r2SCAN molecular dynamics run on HCl-dosed β-Si3N4(0001) (5.3 nm⁻² HCl on 6.0 nm⁻² NH2 and 6.0 nm⁻² NH), one impact of a neutral 25 eV Ar atom, vertical incidence, aimed 0.1 Å from the highest Si, line passing 1.22 Å from an H at z = +4.1 Å and 0.33 Å from an H at z = +3.1 Å (z up from the top), slab 0 K (remark: not checked against measurements; one trajectory, not a mean) finished: polar emission angle of reflected argon, measured from the target normal = 24 deg, change in flight direction of the Ar projectile on reflection = 156 deg